Computed values

Compound & Case & Method & Remark & Result \\
\hline
Si-rich hydrogenated amorphous silicon nitride (a-SiN:H, 13 at.% H, Si$_{52}$N$_{56}$H$_{16}$ supercell) & reaction Si-H + H2O → Si-OH + H2 of one molecule with one Si-H bond, at one 1.49 Å bond picked for a low transition state, with the attacked Si bonded to 1 H, 2 N and 1 Si, and the leaving H to 1 Si, at the transition state & r2SCAN+rVV10 & the glass is a bond-switching model & QTAIM charge of the attacked Si center 2.52 e; leaving H Bader charge -0.57 e; Bader charge of the oxygen from the molecule -1.33 e; net Bader charge on the transferring H 0.49 e \\
gamma2′-AuCd & (101) surface orientation, [010] transport direction, no grain boundaries, purely diffuse surface scattering & r2SCAN + a Boltzmann size-effect model & not checked against measurements; its bulk resistivity comes from a calculation that missed its lab check & resistivity of a 5 nm wide square wire at 295 K 26.7 μΩ-cm; resistivity of a 10 nm wide square wire at 295 K 17.6 μΩ-cm; resistivity of a 20 nm wide square wire at 295 K 12.9 μΩ-cm \\
aqueous C5H9NO4 & singlet, protonated at amine N and carboxyl O; ligand, in any protonation state: L-glutamate & B3LYP-D4/C-PCM with no outer waters & - & highest harmonic vibrational frequency 3693 1/cm \\
splitting of chemisorbed CH$_3$C(CH$_2$)(CH$_3$)N into adsorbed CH$_3$C(CH$_2$)CH$_3$ and a nitrogen adatom on Si-terminated WSi$_2$(112) with the tetragonal structure & - & optB88-vdW//rev-vdW-DF2 & the same calculation in rev-vdW-DF2 missed its lab check & reaction barrier measured from the adsorbed reactant 0.65 eV \\
ZrO$_2$ in non-crystalline form & reaction Zr-O + H2 → Zr-H + H-O of one molecule with one Zr-O bond, for one representative 2.02 Å Zr–O bond, attacked Zr coordinated by 7 O, leaving O by 3 Zr, at 107° and 145° to the breaking bond & r2SCAN+rVV10 & this method missed its lab check on reaction energies; a learned potential made the glass; other bonds change too; the search is unsure in glasses with a metal; the attacked bond doesn't fully break & Gibbs energy of reaction Δ$_r$G (25 °C, all partial pressures 1 bar) 1.79 eV; Gibbs energy of reaction Δ$_r$G (400 °C, all partial pressures 1 bar) 2.31 eV; Gibbs energy of reaction Δ$_r$G (900 °C, all partial pressures 1 bar) 3.00 eV \\
polar dissociation of an isolated RuF(OH) molecule to Ru(OH)⁺ and F⁻ by electron impact & - & CCSD(T)//ωB97X-D3(BJ) & not checked against measurements & thermochemical threshold E$_{th}$(0 K) 9.52 eV \\
isolated neutral B–Te diatomic system & pair energy minus the sum of the isolated-atom energies, lowest state found & scalar-relativistic ωB97M-V & not checked against measurements & two-body interaction energy at 1 Å separation 53.07 eV; two-body interaction energy at 1.1 Å separation 34.14 eV; two-body interaction energy at 1.2 Å separation 20.99 eV; two-body interaction energy at 1.3 Å separation 11.85 eV; two-body interaction energy at 1.4 Å separation 5.645 eV; two-body interaction energy at 1.5 Å separation 1.560 eV \\
clean Ir(111) & HfCl4 adsorbed, supercell area 1.02 nm², p$_{gas}$ = 10 Pa & transition-state theory on r2SCAN+rVV10 & - & common logarithm of the fraction of sites occupied by the intact molecule at equilibrium at 250 °C, disregarding reactions 0.0 \\